- a-TiO2 with an OH site density of 4.1 sites/nm², tris(acetylacetonato)ruthenium adsorbed, 1.46 nm² of surface per supercell: transition-state theory on HSE06-D3(BJ)//r2SCAN+rVV10 (remark: not checked against measurements; a lower, reacted state exists; one patch of a glass that a learned potential made) Arrhenius parameter Ea of molecular desorption at 250 °C 1.59 eV, log10 of the first-order rate constant for molecular desorption in s⁻¹ at 150 °C 1.5, log10 of the first-order rate constant for molecular desorption in s⁻¹ at 250 °C 5.1, log10 of the first-order rate constant for molecular desorption in s⁻¹ at 350 °C 7.6, log10 of the first-order rate constant for molecular desorption in s⁻¹ at 450 °C 9.3